First-principles data

Within AM05, the neutral point defect Va_{La} (next to 12 Al, 1 La and 3 Sr) in Al8La3Sr [#8] (36-atom cell) is found to have a near-Fermi-level density of states (DOS, window half-width ≈ 0.4 eV) of 0.561 states/eV per atom.

Na substituting for Zr in AlB2-type ZrB2 [P6/mmm] (25% Na) was studied in LDA (VWN), where its near-Fermi-level density of states (DOS, window half-width ≈ 0.4 eV) equals 0.247 states/eV per atom.

A neutral Co vacancy (14-fold site) in Ti5Co6Cu [C2/m] (24-atom cell) was studied in MS-PBEl, where its near-Fermi-level density of states (DOS, window half-width ≈ 0.4 eV) equals 0.762 states/eV per atom.

Within r2SCAN meta-GGA, the point defect Se_{C} in rock-salt TiC (1 in 27) is found to have a near-Fermi-level density of states (DOS, window half-width ≈ 0.4 eV) of 0.172 states/eV per atom.

Within optB88-vdW, the point defect Nb_{Hf} (site 2 of 4) in Hf4N3 [#160] (1 in 16) is found to have a near-Fermi-level density of states (DOS, window half-width ≈ 0.4 eV) of 0.430 states/eV per atom.

Within r2SCAN meta-GGA, GaCo3Fe2 [#12] is found to have a near-Fermi-level density of states (DOS, window half-width ≈ 0.4 eV) of 0.547 states/eV per atom, a spin polarisation in the vicinity of the Fermi level of -48.79 % and a maximum site-projected spin moment of 2.909 μ_B.

Ni12Zr [#139] was studied in r2SCAN+rVV10, where its near-Fermi-level density of states (DOS, window half-width ≈ 0.4 eV) equals 1.220 states/eV per atom, its spin polarisation in the vicinity of the Fermi level equals -64.19 % and its maximum site-projected spin moment equals 0.607 μ_B.

Within HSE06 hybrid DFT, Ca substituting for Mg in Mg2NiCu3 [R-3m] (1 in 8) is found to have a near-Fermi-level density of states (DOS, window half-width ≈ 0.4 eV) of 0.280 states/eV per atom.